Simulation summary

Ir2Zr3Y in Pmc21 / r²SCAN / net spin moment 0.00 μB per atom
Sn3Ag4Se8 in R-3m / r²SCAN+rVV10 / rigidity modulus 13 GPa / E-modulus 36 GPa
Sc11CrW12O48 in P2/m / r²SCAN+U / net spin moment 0.00 μB per atom
Rh2LiGe in Fm-3m, (110) surface / r²SCAN / r²SCAN ΔE_ads(C) 1.65 eV / CH3 adsorption energy (r2SCAN) 0.53 eV / r²SCAN adsorption energy difference ΔE_C − ΔE_CH3 1.12 eV
Sn15MnTe16 in Im-3m, (100) surface / r²SCAN+rVV10 / surface formation energy 0.35 J m-2
Rh4Pt in Immm / r²SCAN / formation energy -0.01 eV per atom
B82-AlZr2 / r²SCAN / atomic volume 20.6 A^3/atom
NiBiSe in P213 / r²SCAN+rVV10 / formation energy -0.27 eV per atom